Calculated properties

Task: estimate the r2SCAN+rVV10 result for an orthorhombic (Pca2_1) Hf₀.₅Zr₀.₅O₂(001) ferroelectric capacitor with Ti-terminated TiN(111) electrodes at zero bias (8 cation planes thick, ordered alloy, rock-salt TiN strained to fit the film, abrupt single-domain model, polarization counted from cubic fluorite, with W in place of all the outermost cations and 1 O added for each outermost cation at its top interface, polarized toward the top interface, at the interface that the polarization points away from) (remark: not checked against measurements).
Answer: areal density of contacts from the film's Hf to the electrode's Ti 13.9 per nm², shortest length of contacts from the film's Hf to the electrode's Ti 2.98 Å and mean length of contacts from the film's Hf to the electrode's Ti 3.48 Å